DFT results

At the r²SCAN+rVV10 level, a neutral Ga atom on In's site in clean (110)-oriented InAs surface (periodic surface cell, 1.57 nm²) (remark: this method missed its lab check) shows a segregation energy from the sixth atomic layer to the top atomic layer (negative if favourable) of 0.04 eV, a segregation energy from the sixth atomic layer to the second atomic layer (negative if favourable) of -0.01 eV, a segregation energy from the sixth atomic layer to the third atomic layer (negative if favourable) of -0.01 eV and a segregation energy from the sixth atomic layer to the fourth atomic layer (negative if favourable) of -0.01 eV. At the RPBE//r²SCAN+rVV10 level, a neutral Be atom on Ga's site in clean (110)-oriented GaP surface (periodic surface cell, 1.25 nm²) (remark: r2SCAN+rVV10 missed its lab check) shows a segregation energy from the sixth atomic layer to the top atomic layer (negative if favourable) of 0.21 eV, a segregation energy from the sixth atomic layer to the second atomic layer (negative if favourable) of 0.15 eV, a segregation energy from the sixth atomic layer to the third atomic layer (negative if favourable) of 0.00 eV and a segregation energy from the sixth atomic layer to the fourth atomic layer (negative if favourable) of 0.00 eV. At the RPBE//r²SCAN+rVV10 level, a neutral As atom on Ge's site in Ge(110) surface with Cl termination (periodic surface cell, 1.36 nm²) (remark: r2SCAN+rVV10 missed its lab check; includes the strain of a crowded layer) shows a segregation energy from the sixth atomic layer to the top atomic layer (negative if favourable) of -0.20 eV, a segregation energy from the sixth atomic layer to the second atomic layer (negative if favourable) of -0.15 eV, a segregation energy from the sixth atomic layer to the fourth atomic layer (negative if favourable) of -0.08 eV and a segregation energy from the sixth atomic layer to the top atomic layer, with that site's Cl gone to the gas as ½ Cl2 (negative if favourable) of -0.55 eV. According to HSE06-D3(BJ)//r²SCAN+rVV10, a neutral S atom on Ge's site in Ge(110) surface with Cl termination (periodic surface cell, 1.36 nm²) (remark: r2SCAN+rVV10 missed its lab check; includes the strain of a crowded layer) has a segregation energy from the sixth atomic layer to the top atomic layer (negative if favourable) of -0.68 eV, a segregation energy from the sixth atomic layer to the third atomic layer (negative if favourable) of -0.43 eV and a segregation energy from the sixth atomic layer to the top atomic layer, with that site's Cl gone to the gas as ½ Cl2 (negative if favourable) of -0.52 eV. According to r²SCAN+rVV10, a neutral Ga atom on Al's site in clean (110)-oriented AlAs surface (periodic surface cell, 1.36 nm²) (remark: this method missed its lab check) has a segregation energy from the sixth atomic layer to the top atomic layer (negative if favourable) of -0.20 eV, a segregation energy from the sixth atomic layer to the second atomic layer (negative if favourable) of 0.03 eV, a segregation energy from the sixth atomic layer to the third atomic layer (negative if favourable) of -0.01 eV and a segregation energy from the sixth atomic layer to the fourth atomic layer (negative if favourable) of 0.00 eV. At the RPBE//r²SCAN+rVV10 level, a neutral Te atom on P's site in clean (110)-oriented GaP surface (periodic surface cell, 1.25 nm²) (remark: r2SCAN+rVV10 missed its lab check; may include the trapping of the dopant's carrier) shows a segregation energy from the sixth atomic layer to the top atomic layer (negative if favourable) of -1.40 eV, a segregation energy from the sixth atomic layer to the second atomic layer (negative if favourable) of -0.49 eV, a segregation energy from the sixth atomic layer to the third atomic layer (negative if favourable) of -0.46 eV and a segregation energy from the sixth atomic layer to the fourth atomic layer (negative if favourable) of -0.23 eV. At the RPBE//r²SCAN+rVV10 level, a neutral S atom on Sb's site in clean (110)-oriented GaSb surface (periodic surface cell, 1.58 nm²) (remark: r2SCAN+rVV10 missed its lab check; may include the trapping of the dopant's carrier) shows a segregation energy from the sixth atomic layer to the top atomic layer (negative if favourable) of -0.63 eV, a segregation energy from the sixth atomic layer to the second atomic layer (negative if favourable) of -0.26 eV, a segregation energy from the sixth atomic layer to the third atomic layer (negative if favourable) of 0.03 eV and a segregation energy from the sixth atomic layer to the fourth atomic layer (negative if favourable) of -0.10 eV. At the HSE06-D3(BJ)//r²SCAN+rVV10 level, a neutral S atom on N's site in clean (10-10)-oriented AlN surface (periodic surface cell, 1.23 nm²) (remark: r2SCAN+rVV10 missed its lab check; the reference's carrier lies at the surface, so it depends on that one's depth) shows a segregation energy from the sixth atomic layer to the top atomic layer (negative if favourable) of -3.26 eV, a segregation energy from the sixth atomic layer to the second atomic layer (negative if favourable) of -1.04 eV, a segregation energy from the sixth atomic layer to the third atomic layer (negative if favourable) of -0.75 eV and a segregation energy from the sixth atomic layer to the fourth atomic layer (negative if favourable) of -0.34 eV. At the RPBE//r²SCAN+rVV10 level, a neutral Ga atom on Al's site in clean (110)-oriented AlSb surface (periodic surface cell, 1.61 nm²) (remark: r2SCAN+rVV10 missed its lab check) shows a segregation energy from the sixth atomic layer to the top atomic layer (negative if favourable) of -0.21 eV, a segregation energy from the sixth atomic layer to the second atomic layer (negative if favourable) of 0.03 eV, a segregation energy from the sixth atomic layer to the third atomic layer (negative if favourable) of -0.01 eV and a segregation energy from the sixth atomic layer to the fourth atomic layer (negative if favourable) of 0.00 eV.